Calculated properties

At the HSE06 level, the monoclinic CuIn2Sb2 (001) surface in No. 14 (slab thickness = 8.4 Å) (remark: doubtful) shows a density of electronic states g(E) within roughly 0.2 eV on either side of the Fermi level of 0.168 states/eV per atom.
At the mBEEF level, a thin (110)-oriented layer of PdAuIn2 (thickness ≈ 12 Å, Sb substituted for the outermost In) (remark: doubtful) shows a density of electronic states g(E) within roughly 0.2 eV on either side of the Fermi level of 0.288 states/eV per atom.